First-principles data

1. LiSrP [P-6m2], -1.2% biaxial strain in the (11-20) plane: GGA-PBEsol (remark: without LO-TO splitting) top zone-centre optical mode 448 cm⁻¹
2. Cu3GeN [Pm-3m]: GGA-PBEsol (remark: without LO-TO splitting) top zone-centre optical mode 479 cm⁻¹
3. orthorhombic intermetallic Mg5ZrPd3Zn3 [Imm2, no. 44]: PET-OMat-S (machine-learned potential) (remark: without LO-TO splitting) top zone-centre optical mode 266 cm⁻¹
4. GeIBr [Pmn21]: rVV10 (remark: without LO-TO splitting) top zone-centre optical mode 164 cm⁻¹
5. BaSr2CaZn [P4/mmm]: GGA-PBEsol (remark: without LO-TO splitting) top zone-centre optical mode 196 cm⁻¹
6. trigonal intermetallic CoAuCu [P3m1, no. 156], +2% equibiaxial strain in (11-20): EAM (force field) (remark: without LO-TO splitting) top zone-centre optical mode 219 cm⁻¹
7. Ti3PtSe8 [P-3m1]: r²SCAN+D3(BJ) (remark: without LO-TO splitting) top zone-centre optical mode 311 cm⁻¹
8. cubic barium rhodium niobium oxide Ba2RhNbO6 [Fm-3m, no. 225]: r²SCAN (remark: without LO-TO splitting) top zone-centre optical mode 774 cm⁻¹
9. rhombohedral Al2 Ga5 P3 Sb4 [R3m, no. 160], +3% (0001) biaxial strain, out-of-plane dimension fixed: r²SCAN (remark: without LO-TO splitting) top zone-centre optical mode 423 cm⁻¹
10. trigonal Mo1 S3 Ta1 Te1 [P3m1, no. 156], -2% equibiaxial strain in (0001): r²SCAN+D3(BJ) (remark: without LO-TO splitting) top zone-centre optical mode 457 cm⁻¹
11. tetragonal intermetallic LaTiPt2Zn [I-4m2, no. 119], +0.75% equibiaxial strain in (100): r²SCAN (remark: without LO-TO splitting) top zone-centre optical mode 224 cm⁻¹
12. trigonal tantalum titanium vanadium carbide Ta2Ti3VC3 [P3m1, no. 156]: GGA-PBEsol (remark: without LO-TO splitting) top zone-centre optical mode 668 cm⁻¹
13. CaMg2Ag3 [P4/mmm]: r²SCAN (remark: without LO-TO splitting) top zone-centre optical mode 227 cm⁻¹
14. orthorhombic Al2 As1 Ga1 P2 [Imm2, no. 44]: GGA-PBEsol (remark: without LO-TO splitting) top zone-centre optical mode 429 cm⁻¹
15. rhombohedral Ag2 Cl6 Te1 [R-3, no. 148]: LDA (remark: without LO-TO splitting) top zone-centre optical mode 265 cm⁻¹
16. RuPd2NiGe2 [P-4m2], +1% uniaxial strain along [001]: r²SCAN (remark: without LO-TO splitting) top zone-centre optical mode 278 cm⁻¹
17. rhombohedral intermetallic Ba2IrCu [R3m, no. 160]: HSE (remark: without LO-TO splitting) top zone-centre optical mode 178 cm⁻¹
18. orthorhombic B1 Ga2 Sb3 [Imm2, no. 44]: r²SCAN (remark: without LO-TO splitting) top zone-centre optical mode 538 cm⁻¹
19. HgCu4 [I4/m]: HSE (remark: without LO-TO splitting) top zone-centre optical mode 183 cm⁻¹
20. orthorhombic C1 Hf2 N2 V2 [Imm2, no. 44]: GGA-PBEsol (remark: without LO-TO splitting) top zone-centre optical mode 687 cm⁻¹
21. tetragonal ordered AlP0.25As0.5Sb0.25 [P-42m, no. 111]: GFN1-xTB (tight binding) (remark: without LO-TO splitting) top zone-centre optical mode 392 cm⁻¹
22. monoclinic Ac4 N2 O3 [C2/m, no. 12]: GGA-PBEsol (remark: without LO-TO splitting) top zone-centre optical mode 537 cm⁻¹
23. rhombohedral double perovskite Ba2BiSbO6: PBEsol+U+D3(BJ) (remark: without LO-TO splitting) top zone-centre optical mode 676 cm⁻¹
24. orthorhombic intermetallic MoCu5 [Cmmm, no. 65]: GGA-PBEsol (remark: without LO-TO splitting) top zone-centre optical mode 265 cm⁻¹
25. monoclinic C1 Ge7 [Cm, no. 8]: SevenNet-0 (machine-learned potential) (remark: doubtful: it relaxed to a cell whose proportions differ from the given one's by over 8%; without LO-TO splitting) top zone-centre optical mode 546 cm⁻¹
26. A15 Cr3Ge, -4.5% equibiaxial strain in (111): GGA-PBEsol (remark: without LO-TO splitting) top zone-centre optical mode 371 cm⁻¹
27. orthorhombic ordered AlP0.75Sb0.25 [Amm2, no. 38], ε_[100] = -1.2%, uniaxial: r²SCAN (remark: without LO-TO splitting) top zone-centre optical mode 434 cm⁻¹
28. tetragonal ordered K0.5Rb0.5NaSe [P4mm, no. 99]: PET-OMat-S+D3(BJ) (machine-learned potential) (remark: without LO-TO splitting) top zone-centre optical mode 209 cm⁻¹
29. monoclinic tin platinum oxide SnPtO4 [P2/m, no. 10]: r²SCAN (remark: without LO-TO splitting) top zone-centre optical mode 786 cm⁻¹
30. monoclinic lanthanum indium bismuth telluride LaIn2BiTe4 [P2/m, no. 10]: BEEF-vdW (remark: doubtful: the pseudopotential, basis or grid may have caused an error; without LO-TO splitting) top zone-centre optical mode 134 cm⁻¹
31. KSeO2Cl [P21/m]: GGA-PBEsol (remark: without LO-TO splitting) top zone-centre optical mode 883 cm⁻¹
32. orthorhombic intermetallic HfGa5 [Cmmm, no. 65]: r²SCAN (remark: without LO-TO splitting) top zone-centre optical mode 215 cm⁻¹